Computed values

Calculations on the gas-phase DI channel e⁻ + GaH₂Br → 2e⁻ + GaHBr⁺ + H with B2GP-PLYP-D3(BJ)//ωB97X-D3(BJ) (remark: not checked against measurements) yield a thermochemical reaction threshold ΔE(0 K) of 10.56 eV.
Calculations on the gas-phase dissociative electron attachment e⁻ + ScOBr → ScBr + O⁻ with CCSD(T)//ωB97X-D3(BJ) (remark: not checked against measurements; some of this molecule's thresholds have a large triples correction; a ground state's spin is unsure) yield a thermochemical reaction threshold ΔE(0 K) of 5.95 eV.